Computed values

vapor-phase conversion of MoHCl4 and SiH4 into MoH2Cl3 and SiH3Cl by exchange of ligands / ωB97X-D3(BJ) (ωB97X-V for some structures) / S(TS) − S(separated reactants) at 298 K and 1 bar on the doublet spin surface -158.4 J/(mol K) / zero-point energy of the doublet transition state relative to the separated reactants 7.4 kJ/mol
O penetration into Ti5Si3(0001) (Si/Ti termination), most weakly bound atom of a 10.4 atoms/nm² O adlayer (5 per cell), the rest remaining adsorbed, from its most stable subsurface site within 2.15 Å of the surface to its most stable site at a depth of 2.15–4.3 Å / RPBE + harmonic transition-state theory on rescaled rev-vdW-DF2 geometries and vibrations (remark: not checked against measurements) / lg(k/s⁻¹) at 200 °C -9.2 / lg(k/s⁻¹) at 300 °C -5.3 / lg(k/s⁻¹) at 400 °C -2.6
amorphous In-Ga-Zn-O (In:Ga:Zn = 2:3:1), Zn atom (neighbours O at 1.92, 1.98, 2.08 and 2.11 Å; nearest metal Zn at 2.87 Å), pristine structure from quench run 8 / r²SCAN (remark: not checked against measurements; a learned potential made the glass) / initial-state chemical shift of the Zn 1s binding energy from its mean in the defect-free film 0.10 eV
bare TiN (100) substrate, surface Ti atom (bonded to 5 N, and to F of the adsorbate; 0.1 Å below the adsorbate-free surface's top heavy atom) beside intact adsorbed CF3, surface concentration Γ = 0.86 nm⁻² / r²SCAN ΔSCF on r²SCAN+rVV10 geometries (remark: its lab check passed, but had no case like this) / Ti 2p3/2 CLS relative to the substrate component 0.25 eV / ΔBE_initial(Ti 2p3/2) vs. substrate peak 0.37 eV / relaxation contribution to the Ti 2p3/2 chemical shift with respect to the substrate peak -0.12 eV
alpha-Ga2O3 (space group R-3c), Mn-for-Ga substitution (Mn_{Ga}), 1 × 10^20 defects per cm^3, each with charge +1 and 3 unpaired electrons, no scattering by free carriers, mean over crystal directions / HSE06 (partly with r²SCAN force constants) + T-matrix and Boltzmann transport (remark: the same calculation in r2SCAN missed its lab check on dopants that give free carriers; the defect's scattering is probably a little low; leaves out scattering by the defect's spin or reorientation) / lattice contribution to the thermal conductivity at 200 K 23.5 W/(m·K) / lattice contribution to the thermal conductivity at 400 K 10.3 W/(m·K) / lattice contribution to the thermal conductivity at 600 K 6.78 W/(m·K)
Cu3Au (space group Pm-3m), (100) surface, L12 structure, 18.7 Å slab, relaxed in the 1×1 cell, cut between atomic planes 1.87 Å apart, with Cu outermost on one side and Cu and Au on the other, on the side cut with Cu and Au outermost, for the Cu atom 1.86 Å below the outermost atom / r²SCAN / outward relaxation relative to the bulk-terminated position 0.01 Å / lateral displacement relative to the bulk-terminated position 0.00 Å / Bader effective charge Q 0.21 e / nearest-neighbour Cu-Cu distance 2.553 Å
a single Rh adatom at a B step (with a triangular microfacet) of Pt(111) / transition-state theory on PBEsol (remark: the same calculation in r2SCAN+rVV10 missed its lab check on barriers; functionals disagree on its spin) / periphery-diffusion hopping rate per path along the foot of the step at 25 °C 290 s⁻¹ / periphery-diffusion hopping rate per path along the foot of the step at 100 °C 27000 s⁻¹ / periphery-diffusion hopping rate per path along the foot of the step at 250 °C 4.7e+06 s⁻¹ / periphery-diffusion hopping rate per path along the foot of the step at 400 °C 8.1e+07 s⁻¹
amorphous In-Ga-Zn-O (In:Ga:Zn = 3:2:1), In atom (neighbours O at 2.12, 2.12, 2.14, 2.18 and 2.19 Å; nearest metal In at 3.10 Å; 3.3 Å from the defect) at interstitial H (charge +1; as a hydroxyl; nearest metals In at 2.4 Å, In at 2.6 Å, Ga at 3.0 Å, In at 3.1 Å and In at 3.3 Å) / LAK on r²SCAN geometries (remark: such values missed their lab check, which had only other elements; a learned potential made the glass) / ¹¹⁵In NMR quadrupolar coupling parameter C_Q 262 MHz / quadrupolar asymmetry parameter ηQ 0.02